formula, case, functional, Ru–oxo Wiberg bond index, smallest Ru–O(water) Wiberg bond index (WBI), maximum Ru–OH₂ Wiberg bond index
RuO(H2O)5²⁺ (aq), spin-1 octahedral complex, ωB97M-V/SMD//B3LYP-D4 with no outer waters, 1.69, 0.20, 0.34